{"formula": "Tl6TaVS8", "sg": "No. 215", "xc": "r²SCAN+rVV10", "VB1–VB2 splitting [eV]": 0.00}
{"formula": "KNa2BiCl6", "sg": "No. 146", "xc": "r²SCAN+rVV10", "minimum Bi–Cl interatomic distance [angstrom]": 2.70, "minimum Na–Cl interatomic distance [angstrom]": 2.74, "minimum K–Cl interatomic distance [angstrom]": 3.03}
{"formula": "MnSc2ZrS6", "sg": "R3", "xc": "r²SCAN", "electron effective mass in the ab plane [m0]": 1.6, "m_e* along c [m0]": 4.1}
{"formula": "Ni5Ga2Sb", "sg": "I4/mmm", "xc": "r²SCAN", "interband ε_2 at 3 eV": 8.1, "interband ε_2 at 5 eV": 10}
{"formula": "C10H12Cl4MnN2", "sg": "No. 2", "xc": "r²SCAN+rVV10", "effective DOS N_v (T = 300 K) [per cm³]": 6.4e+20, "energy offset ΔE to the next same-spin valence band [eV]": 0.02, "energy distance to the opposite-spin VBM [eV]": 1.41}
{"formula": "HfTi5C3", "sg": "C2/m", "xc": "r²SCAN", "modulus of elasticity in shear [GPa]": 111, "Young's modulus [GPa]": 278, "Poisson's ratio": 0.26, "crystal density [g cm⁻³]": 6.11, "B [GPa]": 190, "Ranganathan–Ostoja-Starzewski anisotropy index": 0.18}
{"formula": "VFe8", "sg": "I4/mmm", "xc": "r²SCAN", "DOS at E_F [per eV per atom]": 0.55}
{"formula": "fcc Kr", "sg": "Fm-3m", "xc": "r²SCAN+rVV10", "energy above the convex hull [meV atom⁻¹]": 0.0, "atomisation energy per atom [eV atom⁻¹]": 0.14, "crystal density [g cm⁻³]": 3.21, "experiment": "cohesive energy 0.12 eV per atom (fcc, sublimation energy, Einstein model analysis, vapor pressure), density 3.07 g/cm³ (fcc)"}
{"formula": "C8H18BrNO2SZn", "sg": "No. 2", "xc": "r²SCAN+rVV10", "average partial charge on bromine by Bader partitioning [e]": -0.66}
{"formula": "Ta2VW5", "sg": "No. 139", "xc": "r²SCAN", "optical dielectric constant (real part, 633 nm)": -1.8, "ε_2 at 633 nm": 23}
{"formula": "CrCo7", "sg": "P-6m2", "xc": "r²SCAN", "magnetization M [μB per atom]": 1.0}
{"formula": "TaNi2B4", "sg": "No. 71", "xc": "r²SCAN", "EFG V_zz (Ta) [×10²¹ V/m²]": -11.5, "tantalum electric field gradient (EFG) asymmetry parameter": 0.24, "magnitude of C_Q(Ta) [MHz]": 879, "highest ν_NQR(Ta) [MHz]": 187, "EFG V_zz (Ni) [×10²¹ V/m²]": -3.61, "nickel electric field gradient (EFG) asymmetry parameter": 0.64}
{"formula": "Pt8In", "sg": "No. 139", "xc": "r²SCAN", "mean atomic volume [Å³ per atom]": 16}
{"formula": "CaPdGa2Al", "sg": "No. 44", "xc": "r²SCAN", "single-crystal elastic constant C11 [GPa]": 125, "single-crystal elastic constant C12 [GPa]": 33.0, "single-crystal elastic constant C13 [GPa]": 70.5, "single-crystal elastic constant C22 [GPa]": 127, "single-crystal elastic constant C23 [GPa]": 68.4, "single-crystal elastic constant C33 [GPa]": 130}
{"formula": "Ba6Cu2Al", "sg": "No. 71", "xc": "r²SCAN", "occupation n_5p per Ba atom": 6.0, "centre of gravity of the occupied Ba 5p states with respect to the Fermi energy [eV]": -14.41, "occupation n_3d per Cu atom": 9.9, "centre of gravity of the occupied Cu 3d states with respect to the Fermi energy [eV]": -2.78, "occupation n_3p per Al atom": 3.3, "centre of gravity of the occupied Al 3p states with respect to the Fermi energy [eV]": -0.77}
{"formula": "FeIrS4", "sg": "P21/c", "xc": "r²SCAN", "ρλ product along the least favorable axis [×10⁻¹⁶ Ω m²]": 29.0, "spin polarization of the current [%]": 14}